Calculated properties

HSE06 run on Ni8AgCu3Sn4 (space group P4/mmm), As substituting for Sn (next to 4 Ag, 2 Cu and 8 Ni), 1 in 8 finished: mean density of states in a window of roughly ±0.4 eV centred on EF = 0.361 states/eV per atom